| Compound | Symmetry | Method | Theoretical energy band gap [eV] | measured |
|---|---|---|---|---|
| Ag3TcBr6Cl2 | C2/m | HSE06 | 0.00 | - |
| BiCoSe | Pmn21 | r2SCAN | 0.00 | - |
| SrSn(PO4)2 | C2/c | GW (G0W0 from r2SCAN) | 7.27 | SrSn(PO4)2 (phase not stated): optical gap = 3.76 eV (UV absorption edge, UV-Vis absorption) |
| Rb2Mn3Se4 | Ibam | HSE06 | 3.28 | - |
| Y6SnBi2Te3 | C2/m | r2SCAN+rVV10 | 0.00 | - |
| K2MnPO3F4 | P21/c | HSE06 | 3.74 | - |
| LaFeWO6 | Pc | HSE06 | 3.24 | - |
| LaMgRhSi2 | I-4m2 | HSE06 | 0.00 | - |
| Ca2ZnMoN4 | Pmn21 | HSE06 | 3.35 | - |
| RbKIn2O2 | Cm | HSE06 | 1.04 | - |
| Sc4Rh5Zn | P4/mmm | r2SCAN | 0.00 | - |
| NpP2ClO8 | C2/m | HSE06 | 1.92 | - |